Computed values

trigonal AlGa7Se6Te2 (P3m1), -2% uniaxial strain along [1-100] / GLLB-SC / mean electron effective mass 0.44 electron masses
GaAlNAs (P3m1) / LAK / calculated band gap 0.00 eV